Computed values

Within r2SCAN, a two-dimensional (2D) nanosheet of ZrNCl (zirconium nitride chloride) in R-3m, rhombohedral (1 ML) is found to have an ionization potential (IP) of 6.9 eV.
Within PBE, a substitutional tellurium impurity at the selenium site in stannite-type CZTSe (site fraction 1/20) (remark: doubtful) is found to have a ΔE_sub of 0.4 eV.